Within DFT-PBE, LaLuF6 [P2/m, No. 10] (remark: doubtful) is found to have a lowest optical phonon at the zone centre (negative if imaginary) of -91.66 cm⁻¹.
Within MACE-MPA-0 (machine-learned potential), a sheet of BiSbSe3 (+2% biaxial strain in its plane) is found to have a lowest optical phonon at the zone centre (negative if imaginary) of 43.59 cm⁻¹.
Within PET-MAD-S 1.6 (machine-learned potential), PbHgSeTe [R3m] is found to have a lowest optical phonon at the zone centre (negative if imaginary) of 43.32 cm⁻¹.
ordered CsCl0.5Br0.5 [P4/mmm, No. 123] (+3.6% biaxial (001) strain at constant perpendicular cell length) was studied in PBE+D3(BJ), where its lowest optical phonon at the zone centre (negative if imaginary) equals 26.34 cm⁻¹.
Within optB86b-vdW, NiAs-type TiAs is found to have a lowest optical phonon at the zone centre (negative if imaginary) of 187.8 cm⁻¹.
TiSi2O6 [C222, No. 21] (at p = 4 GPa) was studied in MACE-MPA-0 (machine-learned potential), where its lowest optical phonon at the zone centre (negative if imaginary) equals -103.8 cm⁻¹.
NbSTe [F-43m, No. 216] was studied in SevenNet-0 (machine-learned potential), where its lowest optical phonon at the zone centre (negative if imaginary) equals 49.93 cm⁻¹.
Ti3InN4 [Pm-3m, No. 221] was studied in DFT-PBE, where its lowest optical phonon at the zone centre (negative if imaginary) equals 125.4 cm⁻¹.